formula; space group; method; principal EFG component V_zz at the Cr site [×10²¹ V/m²]; quadrupole asymmetry parameter for chromium; absolute value of eQV_zz/h at the chromium nucleus [MHz]; highest Cr NQR frequency [MHz]
Ba3Cr2PuO9; P-3m1; r2SCAN+U; -0.107; 0.00; 0.387; 0.194